First-principles data

compound  system  functional  remark  result
α-cristobalite SiO2(101) with 4.9 single silanols per nm²  band of the bend of OH bonded to Hf and Si (one mode per cell) at the reacting site after the step O-HfCl3* + H2S → O-HfCl2(SH)* + HCl (earlier: HfCl4 binds at O-H and loses Cl as HCl), 1.6 nm² cell  r2SCAN+rVV10  not checked against measurements; the product may have lower forms  infrared band strength per cell for out-of-plane polarisation 130 km/mol
HfO2 (amorphous, surface OH: 6.7 nm⁻²)  band of the torsion of OH bonded to Hf (the lower in wavenumber of 2 such; one mode per cell), slab model with a cell area of 1.2 nm²  DFT-PBEsol  not checked against measurements; one small patch, and a learned potential made the glass; less sure, as it couples to atoms that were held  infrared band strength per cell for out-of-plane polarisation 37 km/mol
Si(001)-(2×1) surface terminated with hydrogen except at the reaction site  band of the Si-H stretch of SiH2 bonded to C and Cl (2 modes per cell) at the reacting site after the step SiH2Cl2(g) → SiH2Cl* + Cl* (at the two atoms of one dimer (bare Si and bare C)), slab model with a cell area of 2.4 nm²  DFT-PBEsol  not checked against measurements; the product may have lower forms; rough, from few k-points  in-plane IR intensity per cell (x + y) 440 km/mol
clean (0001) face of α-phase Al2O3  band of the symmetric C-H stretch of CH3 bonded to Si (3 modes per cell) at the reacting site after the step SiMe3(NMe2) → SiMe3* + NMe2*, slab model with a cell area of 1.4 nm²  r2SCAN+rVV10  not checked against measurements; the product may have lower forms  infrared band strength per cell for out-of-plane polarisation 16 km/mol
β-Si3N4(0001) with 6.0 NH2/nm² and 6.0 NH/nm²  band of the wag of CH2 bonded to C and Si (mixed with the rock of CH3 bonded to C; one mode per cell) at the reacting site after the step N-H* + Si(nPr)Cl3 → N-Si(nPr)Cl2* + HCl, slab model with a cell area of 1.5 nm²  DFT-PBEsol  not checked against measurements; the product may have lower forms; rough, from few k-points  in-plane IR intensity per cell (x + y) 16 km/mol
Ru(0001) with no preadsorbed species  band of the bend of CH bonded to two C and Ru (mixed with the bend of NH bonded to C and Ru; C-C stretch of CH bonded to two C and Ru; the 7th highest in wavenumber of 7 such; 5 modes per cell) at the reacting site after the step aniline → NHPh* + H* (aniline dissociates at a bond to H), slab model with a cell area of 1.0 nm²  rev-vdW-DF2  not checked against measurements; the product may have lower forms  infrared band strength per cell for out-of-plane polarisation 47 km/mol
hydroxylated monoclinic ZrO2(-111), with 2.3 terminal OH, 2.3 bridging OH and 2.3 H2O per nm²  band of the wag of OH2 bonded to Zr (mixed with the rock of OH2 bonded to Zr; 3 modes per cell), 1.3 nm² cell  DFT-PBEsol  not checked against measurements; rough, from few k-points  in-plane IR intensity per cell (x + y) 280 km/mol
(NH2 + H)/AlN(10-10) at full coverage (one NH2 atop each surface Al, one H atop each surface N)  band of the rock of CH3 bonded to Si (mixed with the antisymmetric Si-C stretch of CH3 bonded to Si; the 3rd highest in wavenumber of 3 such; 2 modes per cell) at the reacting site after the step N-H* + SiMe3(NMe2) → N-SiMe3* + HNMe2, slab model with a cell area of 0.9 nm²  DFT-PBEsol  not checked against measurements; the product may have lower forms  infrared band strength per cell for out-of-plane polarisation 0.3 km/mol
diamond(111) with 1 ML of H (one on each surface C atom)  band of the symmetric Mo-O stretch of O bonded to Mo (one mode per cell) at the reacting site after the step C-H* + MoO2Cl2 → C-MoO2Cl* + HCl, slab model with a cell area of 0.9 nm²  DFT-PBEsol  not checked against measurements; the product may have lower forms; rough, from few k-points  in-plane IR intensity per cell (x + y) 85 km/mol
(2×1)-reconstructed Ge(100) surface with each dimer capped by one OH and one H and all OH on the same side of the row  band of the Ge-H stretch of GeH bonded to three Ge (4 modes per cell), slab model with a cell area of 1.3 nm²  DFT-PBEsol  not checked against measurements; rough, from few k-points  in-plane IR intensity per cell (x + y) 150 km/mol
clean Si0.75Ge0.25(001)-2×1  band of the antisymmetric stretch of H bonded to two Si (one mode per cell) at the reacting site after the step Si2H6(g) → Si2H5* + H* (at the two atoms of one dimer (bare Si and bare Si)), slab model with a cell area of 2.4 nm²  DFT-PBEsol  not checked against measurements; the product may have lower forms  infrared band strength per cell for out-of-plane polarisation 65 km/mol